WC gives FeB-type hafnium monosilicide (+3.38% [010]/[100] shear strain) a N(E) within ~0.2 eV of E$_{F}$ of 0.232 states/eV per atom.
PBEsol predicts that SrPdP (I4$_{1}$md) has a N(E) within ~0.2 eV of E$_{F}$ of 0.430 states/eV per atom, a Hill shear modulus of 37.47 GPa, a VRH Young's modulus of 98.12 GPa, a C$_{11}$ of 119.8 GPa, a C$_{12}$ of 55.45 GPa and a C$_{13}$ of 67.61 GPa.
HSE06 predicts that Na5Ga2 (R-3m) has a N(E) within ~0.2 eV of E$_{F}$ of 0.399 states/eV per atom.
HSE06 predicts that ScNb$_{2}$Al$_{4}$ (I4/mmm) has a N(E) within ~0.2 eV of E$_{F}$ of 0.267 states/eV per atom.
SCAN gives Zr3Hf2AlC2 (P3m1) a N(E) within ~0.2 eV of E$_{F}$ of 0.379 states/eV per atom.
r2SCAN predicts that Ca$_{2}$CuO$_{3}$ (dicalcium cuprate) (Immm) (ε_[001] = +1.5%, uniaxial) has a N(E) within ~0.2 eV of E$_{F}$ of 0.120 states/eV per atom, an E$_{strain}$ of 1.763 meV per atom and a σ (uniaxial, tension positive) of 3.035 GPa.
HSE06 gives Y2SiAlC (P4/mmm) (on the lattice of Y2GaAlC) a N(E) within ~0.2 eV of E$_{F}$ of 0.397 states/eV per atom.
PBEsol gives Sc$_{2}$CrAuC (P4/mmm) (at 4 GPa) a N(E) within ~0.2 eV of E$_{F}$ of 0.665 states/eV per atom, a spin polarisation in the vicinity of the Fermi level of -1.66 % and a largest local spin magnetic moment μ$_{spin}$ of 1.333 μB.
PBEsol predicts that Zr2GaP (Cmcm) has a N(E) within ~0.2 eV of E$_{F}$ of 0.418 states/eV per atom.
r2SCAN predicts that ordered HfSi$_{0.75}$Ge$_{0.25}$ (Pm) (lattice fixed to that of Pt$_{4}$Si$_{3}$Ge) has a N(E) within ~0.2 eV of E$_{F}$ of 0.254 states/eV per atom.
HSE06 predicts that ScAu4 (I4/m) has a N(E) within ~0.2 eV of E$_{F}$ of 0.231 states/eV per atom.
HISS predicts that WCu$_{4}$ (R$\bar{3}$m) has a N(E) within ~0.2 eV of E$_{F}$ of 0.333 states/eV per atom.
vdW-DF-C09 gives In$_{2}$NSb (R3m) (remark: doubtful) a N(E) within ~0.2 eV of E$_{F}$ of 0.358 states/eV per atom and an average electron speed at the Fermi level of 5.014 10⁵ m/s.
LDA gives CsCl-type YZn (at 2 GPa) a N(E) within ~0.2 eV of E$_{F}$ of 1.180 states/eV per atom and an average electron speed at the Fermi level of 2.699 10⁵ m/s.
TM gives MoNi4 (I4/m) (-1.5% biaxial strain in the (001) plane) a N(E) within ~0.2 eV of E$_{F}$ of 1.064 states/eV per atom.
SCAN gives Rh$_{2}$ZnSi (P4/mmm) (lattice fixed to that of Rh$_{2}$ZnAl) a N(E) within ~0.2 eV of E$_{F}$ of 0.322 states/eV per atom and an average electron speed at the Fermi level of 4.908 10⁵ m/s.